Computed values

Crystal	Space group	Case	Theory	Remark	Result
wurtzite cadmium(II) selenide	P6_3mc, No. 186	Sn at the Cd position	DFT-HSE06	spin-orbit coupling matters here, and is left out; a charge may not be stable	(+2/+1) double donor level above the valence band 1.03 eV; (+2/+1) double donor level below the conduction band 0.56 eV; (+1/0) donor level above the valence band 1.25 eV; donor ionization energy (+1/0) 0.34 eV
AlH(CH3)Cl adsorbed on Al3Sc(111) exposing both Al and Sc atoms	-	-	RPBE//rev-vdW-DF2	the same calculation in rev-vdW-DF2 missed its lab check; some starts fell apart, so it may be short-lived	surface binding energy of the adsorbate, Eb (negative if bound) -1.02 eV; formation energy (reference phases: Al(s), CH4(g), HCl(g), H2(g)) -1.01 eV
freestanding (001)-oriented nonpolar Pbcn ZrO2 thin film with a thickness of 6 cation layers	-	indexed on a 5.0 × 5.6 × 5.2 Å cell, bare	r2SCAN+rVV10	not checked against measurements; the Pbcn crystal isn't quite a minimum; the film left that phase as it relaxed, and what it became depends on the search	mean metal–ligand bond distance ⟨d⟩ in metal layer 1 numbered from the surface and averaged over the two faces 2.085 Å; mean metal–ligand bond distance ⟨d⟩ in metal layer 2 numbered from the surface and averaged over the two faces 2.136 Å; mean metal–ligand bond distance ⟨d⟩ in metal layer 3 numbered from the surface and averaged over the two faces 2.140 Å
Ru(0001)-(2×2) with 0.25 ML of O in hcp sites	-	Cl atom (bonded to 3 Ru of the surface) of reacted BCl3 (split into BCl2 (on O and Ru) and Cl (on Ru)), coverage 0.99 per nm²	RPBE ΔSCF on r2SCAN+rVV10 geometries	its lab check passed, but had no case like this; other products may be lower	EB(Cl 2p3/2) (EF = 0, calibrated to one experimental line) 198.84 eV
a free-standing (10-10) film of 6 cation layers cut from α (corundum, R-3c) Ga2O3	-	indexed on a 5.0 × 5.0 × 13.4 Å cell, bare	r2SCAN+rVV10	not checked against measurements	surface stress along the 4.99 Å cell edge (tensile positive) 0.74 N/m; surface stress σs perpendicular to the 4.99 Å cell vector (negative if compressive) -0.94 N/m; unsigned shear surface stress along the cell's 4.99 Å side 0.00 N/m
Cu + Pd system (two neutral atoms in free space)	-	lowest electronic state found, head-on collision, by centre-of-mass energy	scalar-relativistic CCSD(T)	not checked against measurements; less sure, as one determinant describes the pair poorly	distance of closest approach at 1 eV 1.838 Å; distance of closest approach at 3 eV 1.725 Å; distance of closest approach at 30 eV 1.321 Å
SiCl4 adsorbed on low-cristobalite SiO2(101) with a surface OCH3 density of 4.9 nm⁻²	-	coverage 0.61 per nm², intact	RPBE-D3//r2SCAN+rVV10	not checked against measurements; distant slab atoms move, so it may depend on the cell's size; at best metastable, as a reacted form is lower in r2SCAN+rVV10	adsorption energy, negative when adsorption is favourable -0.31 eV
amorphous InGaZnO4 with 6.9 OH groups/nm²	-	surface Zn atom (bonded to 4 O; 2.5 Å below the adsorbate-free surface's top heavy atom) beside intact adsorbed InCl3, coverage 0.86 per nm²	PBEsol ΔSCF on r2SCAN+rVV10 geometries	its lab check passed, but had no case like this; one small patch, and a learned potential made the glass; the surface is metastable, as it has a lower form; partly dissociated, with a bond stretched by over 18%; its calibration, in a metal, may not carry over; a bond of the surface opens	Zn 2p3/2 BE (vs. E_vac of the adsorbate-free surface, one-point calibration to experiment) 1025.92 eV
transfer of one hydrogen atom from SiH2Cl2* to the surface, leaving SiHCl2*, on Co/Si-terminated CoSi(100) at an initial coverage of 20.5 Co* per nm²	-	1.17 nm² cell	r2SCAN+rVV10//rev-vdW-DF2	the same calculation in rev-vdW-DF2 missed its lab check on clean surfaces' barriers; the energy of spin polarization is rev-vdW-DF2's; it may split as it lands; the saddle is mainly another motion than the bond's breaking; the slab's lower magnetic state isn't used; further bonds break past the saddle	activation barrier relative to the adsorbed reactant 0.16 eV
gas-phase dissociative electron attachment e⁻ + ZnEtI → ZnEt⁻ + I	-	-	B2GP-PLYP-D3(BJ)//ωB97X-D3(BJ)	not checked against measurements	thermodynamic threshold energy at 0 K 2.69 eV
unsupported 8-cation-layer HfO2 (110) slab cleaved from the tetragonal P42/nmc phase	-	indexed on a 3.6 × 3.6 × 5.2 Å cell, with 2 × (O replaced by 2 F) on each face per 26 Å² cell	one-shot HSE06 on r2SCAN+rVV10 orbitals and geometries	not checked against measurements	ΔE_bulk of the parent phase relative to the m-phase (P21/c) 155.5 meV per cation
TiO2/HfO2 superlattice (rutile phase, (110) stacking)	-	2 and 1 cation planes in turn, stress-free, space group P-1, the ideal rutile cell's axes a ≤ b	DFT (LDA)	the same calculation in r2SCAN+rVV10 missed its lab check; the rutile cell can't hold a distortion that may lower it; undoped rutile TiO2 comes out much too soft	a-axis soft-mode frequency 154 cm^-1; frequency of the soft mode polarized along b 154 cm^-1; soft phonon frequency for polarization along c 58 cm^-1; soft-mode fraction of the ionic dielectric tensor component ε_ion,aa 0.47; soft-mode share of the b-axis lattice permittivity 0.52; fraction of the c-axis ionic permittivity due to the soft mode 0.25
amorphous Si3N4 surface with 4.3 NH2 and 4.3 NH groups per nm²	-	C atom (bonded to 3 H and C; one of 3 alike) of intact adsorbed AlEt3, coverage 0.86 per nm²	r2SCAN+rVV10	one small patch, and a learned potential made the glass; the surface is metastable, as it has a lower form	minimum bond distance r_min(C–H) 1.09 Å; largest bonded C–H distance 1.10 Å; interatomic distance between bonded C atoms 1.54 Å; z − z(top heavy atom of the adsorbate-free surface) 1.5 Å
CH3CH2CH2CH3_ads on platinum (111)	-	-	r2SCAN+rVV10//rev-vdW-DF2	the same calculation in rev-vdW-DF2 missed its lab check on binding energies	Gibbs free energy change on adsorption (harmonic) at 200 °C and 10 Pa 0.38 eV; Gibbs free energy change on adsorption (harmonic) at 300 °C and 10 Pa 0.61 eV; Gibbs free energy change on adsorption (harmonic) at 400 °C and 10 Pa 0.84 eV
a-InGaO (In:Ga = 3:1)	-	O atom (bonded to 2 In and 1 Ga; 2.83 Å from the defect) at an O vacancy holding two H (charge +2; as one H on metal and a hydroxyl; the missing O was bonded to 1 In and 2 Ga; nearest metals In at 1.8 Å, Ga at 1.8 Å, Ga at 2.7 Å, Ga at 2.9 Å and Ga at 3.5 Å)	LAK on r2SCAN geometries	such values missed their lab check; a learned potential made the glass	oxygen-17 quadrupolar coupling C_Q 5.03 MHz
O2 adsorbed on the Si-terminated Mo3Si(110) surface	-	-	detailed balance with unit sticking on rev-vdW-DF2	this method missed its lab check on binding energies	log10 of the thermal desorption rate constant k_des in s⁻¹ at 200 °C -9.7; log10 of the thermal desorption rate constant k_des in s⁻¹ at 300 °C -5.2; log10 of the thermal desorption rate constant k_des in s⁻¹ at 400 °C -2.0
the reaction SiH3SiH2* → SiH3* + SiH2* on Si-terminated TiSi(210) (axes b < c < a)	-	-	harmonic transition-state theory on rev-vdW-DF2	this method missed its lab check on barriers	log10 of the forward rate coefficient in s⁻¹ at 200 °C 3.7; log10 of the forward rate coefficient in s⁻¹ at 300 °C 5.3; log10 of the forward rate coefficient in s⁻¹ at 400 °C 6.5; base-10 logarithm of the per-site reverse rate constant in s⁻¹ at 300 °C and unit coverages 7.5
gas-phase dissociation C2F5CH=CH2 → CH2CHCF2 + CF3	-	parent molecule: 3,3,4,4,4-pentafluoro-1-butene	ωB97M-V//ωB97X-D3(BJ)	not checked against measurements	ΔE_diss(0 K) 3.60 eV
homogeneous gas-phase protolytic reaction between PtCl2(CO)2 and CH3OH producing Pt(CH3O)Cl(CO)2 and HCl	-	-	CCSD(T)//ωB97X-D3(BJ)	the same calculation in ωB97M-V missed its lab check on transition metals' reaction enthalpies	enthalpy of reaction at 298 K 68.9 kJ/mol
Si–N bond cleavage in Si(OH)3-NHBH2 (a cluster model of SiBN) by OH⁻ in aqueous solution	-	3 further explicit waters, etchant at 1 mol/L, associative path	DLPNO-CCSD(T)/CBS//B3LYP-D4 plus ωB97M-V/SMD solvation	this method missed its lab check; the change with temperature is unreliable; ωB97M-V's Si-N barriers are far below those from measured etch rates	base-10 logarithm of the per-bond Eyring rate in s⁻¹ at 80 °C and an etchant concentration of 1 mol L⁻¹ 2.6
SiClOC(CH3)(CHC(CH3)(O)) adsorbed on Ni/Si-terminated NiSi(010) (axes b < a < c)	-	-	rev-vdW-DF2	-	longest carbon-oxygen bond length in the adsorbate 1.54 Å; r(O–Si) within the adsorbate 1.93 Å; r(Si–Cl) within the adsorbate 2.10 Å
P + In system (two neutral atoms in free space)	-	lowest electronic state found	scalar-relativistic r2SCAN	-	energy gap between the two lowest electronic configurations found at 0.3 Å 0.81 eV; energy gap between the two lowest electronic configurations found at 0.4 Å 0.80 eV; energy gap between the two lowest electronic configurations found at 0.45 Å 0.87 eV; energy gap between the two lowest electronic configurations found at 0.5 Å 0.96 eV; energy gap between the two lowest electronic configurations found at 0.6 Å 0.64 eV; energy gap between the two lowest electronic configurations found at 1.8 Å 0.51 eV
reactant complex of the gas-phase reaction Hf(CH3O)3Cp + B(OH)(OSiH3)2 → Hf(OB(OSiH3)2)(CH3O)3 + CpH	-	singlet; second reactant: a molecular model of boron's hydroxyl; surface modeled: silica	r2SCAN-D4//ωB97X-D3(BJ)	not checked against measurements	relative enthalpy ΔH at 298 K (isolated reactants taken as zero) -75.7 kJ/mol
Cu	Fm-3m	free-standing 0.72 nm thick (100) film, 4 atomic layers, with 7.8 N atoms/nm² adsorbed in an ordered layer on the top face	DFT-r2SCAN	the adsorbed layer is unstable against desorbing as molecules	relaxed interlayer distance between layers 1 and 2 from the top 1.950 Å; relaxed interlayer distance between layers 2 and 3 from the top 1.806 Å; relaxed interlayer distance between layers 3 and 4 from the top 1.742 Å